Simulation summary

Within DFT (PBEsol), a boron-for-carbon substitution in Ti2GaC MAX phase (space group P6_3/mmc, no. 194) (12.5% B-doped) is found to have a lattice constant a of 3.055 Å, a lattice constant c of 13.33 Å, a ⟨d_NN⟩ (dopant site, 6-fold coordination) of 2.142 Å and a per-atom volume change ΔV/V_0 of 0.878 %.

Within r2SCAN meta-GGA, a gallium-for-cadmium substitution in hexagonal CdTe (5.56% Ga-doped) is found to have a lattice constant a of 4.632 Å, a lattice constant c of 7.597 Å, a ⟨d_NN⟩ (dopant site, 4-fold coordination) of 2.796 Å and a per-atom volume change ΔV/V_0 of -0.004 %.

Within DFT (PBE), Sn3Ge2Si (space group P3m1) is found to have a lattice constant a of 4.355 Å and a lattice constant c of 10.66 Å.

chalcopyrite AgAlSe2 was studied in DFT (PBEsol), where its lattice constant a equals 5.908 Å, its lattice constant c equals 11.04 Å, its density equals 5.049 g/cm3, its average nearest-neighbor distance equals 2.455 Å and its separation of the closest pair of atoms equals 2.404 Å. In experiments on AgAlSe2 (I-42d), a = 5.968, c = 10.77 Å (chalcopyrite, 298 K) and the density is 5.07 g/cm³ (chalcopyrite, X-ray).

A sulfur-for-selenium substitution (3-fold site) in Nb4VSe8 (space group P6_3/mmc, no. 194) (site fraction 1/16) was studied in r2SCAN meta-GGA, where its lattice constant a equals 6.963 Å, its lattice constant c equals 12.82 Å, its ⟨d_NN⟩ (dopant site, 3-fold coordination) equals 2.445 Å and its per-atom volume change ΔV/V_0 equals -0.350 %.

Within DFT (PBE), Ni (space group I4/mmm, no. 139) (+1.5% biaxial strain in the (001) plane) is found to have a lattice constant a of 2.525 Å and a lattice constant c of 3.460 Å.

SnSi2 (space group P3m1, no. 156) was studied in r2SCAN meta-GGA, where its lattice constant a equals 4.098 Å and its lattice constant c equals 20.37 Å.

A silicon-for-aluminum substitution in AlBNP (space group P-6m2, no. 187) (site fraction 1/9) was studied in PBE+D3(BJ), where its lattice constant a equals 3.149 Å, its lattice constant c equals 6.336 Å, its ⟨d_NN⟩ (dopant site, 3-fold coordination) equals 1.709 Å and its per-atom volume change ΔV/V_0 equals -3.466 %.

A gold-for-iron substitution in FeAl2O4 (space group Fd-3m, no. 227) (site fraction 1/4) was studied in DFT (PBEsol), where its lattice constant a equals 8.200 Å, its ⟨d_NN⟩ (dopant site, 4-fold coordination) equals 2.146 Å and its per-atom volume change ΔV/V_0 equals 2.858 %.

ZrTiO4 (space group C2/m) was studied in DFT (PBE), where its lattice constant a equals 11.07 Å, its b equals 3.964 Å, its lattice constant c equals 7.740 Å, its density equals 4.235 g/cm3, its average nearest-neighbor distance equals 1.957 Å and its angle β between the conventional lattice vectors a and c equals 110.4 degrees. In the lab, ZrTiO4 (orthorhombic, Pbcn) shows a density of 5.15 g/cm³ (theoretical density from unit cell).

Within DFT (PBE), TiW4 (space group C2/m, no. 12) is found to have a lattice constant a of 13.04 Å, a b of 4.486 Å, a lattice constant c of 2.773 Å, a density of 16.20 g/cm3, an average nearest-neighbor distance of 2.730 Å and an angle β between the conventional lattice vectors a and c of 98.11 degrees.

Ge7Si5 (space group P3m1) was studied in DFT (PBE), where its lattice constant a equals 3.986 Å and its lattice constant c equals 19.51 Å.

ZrHfN2 (space group P4/mmm, no. 123) was studied in DFT (PBEsol), where its lattice constant a equals 3.196 Å, its lattice constant c equals 4.527 Å, its density equals 10.69 g/cm3, its average nearest-neighbor distance equals 2.260 Å and its separation of the closest pair of atoms equals 2.260 Å.

Within rev-vdW-DF2, an arsenic-for-selenium substitution (next to 3 W) in TaWSe4 (space group P-6m2, no. 187) (6.25% As doping, +0.5% biaxial strain in the (0001) plane) is found to have a lattice constant a of 3.380 Å, a lattice constant c of 12.65 Å, a ⟨d_NN⟩ (dopant site, 3-fold coordination) of 2.558 Å and a per-atom volume change ΔV/V_0 of -1.990 %.

ScGe2SbS5 (space group P3m1) was studied in rev-vdW-DF2, where its lattice constant a equals 3.808 Å, its lattice constant c equals 15.31 Å, its density equals 4.080 g/cm3, its average nearest-neighbor distance equals 2.627 Å and its average interlayer spacing equals 15.31 Å.

In5P3Sb2 (space group R3m) was studied in r2SCAN meta-GGA, where its lattice constant a equals 4.356 Å, its lattice constant c equals 53.59 Å, its density equals 5.150 g/cm3, its average nearest-neighbor distance equals 2.626 Å and its separation of the closest pair of atoms equals 2.552 Å.

Within DFT-LDA, a germanium-for-arsenic substitution in CuAu-type InGaAs2 (site fraction 1/16) is found to have a lattice constant a of 4.105 Å, a lattice constant c of 5.857 Å, a ⟨d_NN⟩ (dopant site, 4-fold coordination) of 2.482 Å and a per-atom volume change ΔV/V_0 of -0.119 %.

Within DFT (PBE), a platinum-for-cobalt substitution in CoNiSi4 (space group R-3m, no. 166) (site fraction 1/4) is found to have a lattice constant a of 3.854 Å, a lattice constant c of 18.88 Å, a ⟨d_NN⟩ (dopant site, 8-fold coordination) of 2.459 Å and a per-atom volume change ΔV/V_0 of 3.837 %.

CaRuN2 (space group R3m, no. 160) was studied in DFT (PBE), where its lattice constant a equals 3.367 Å and its lattice constant c equals 17.85 Å.

Sc4InAl3N8 (space group C2/m, no. 12) was studied in DFT (PBE), where its lattice constant a equals 13.68 Å, its b equals 3.078 Å and its lattice constant c equals 10.30 Å.

Within PBE+D3(BJ), gamma-GaSe (+2% biaxial strain in the (0001) plane) is found to have a lattice constant a of 3.855 Å and a lattice constant c of 23.44 Å. When unstrained GaSe (rhombohedral, 12 atoms per hexagonal cell, R3m) is measured, a = 3.75, c = 23.91 Å (Se-rich, 52 to 53.5 at.% Se).

Within DFT (PBE), FeNiSi4 (space group R-3m) is found to have a lattice constant a of 3.809 Å and a lattice constant c of 18.74 Å.

Within DFT (PBEsol), an arsenic-for-silicon substitution (next to 9 Si, 2 Ti and 3 Zr) in ZrTiSi4 (space group F222, no. 22) (25% As-doped) is found to have a lattice constant a of 4.959 Å, a b of 8.529 Å, a lattice constant c of 8.772 Å, a ⟨d_NN⟩ (dopant site, 14-fold coordination) of 2.912 Å and a per-atom volume change ΔV/V_0 of 2.441 %.

Sn substituting for In in InAlGaBP4 (space group Pm) (1 in 4) was studied in DFT (PBE), where its lattice constant a equals 6.600 Å, its b equals 3.790 Å, its lattice constant c equals 6.630 Å, its ⟨d_NN⟩ (dopant site, 4-fold coordination) equals 2.494 Å and its per-atom volume change ΔV/V_0 equals -0.207 %.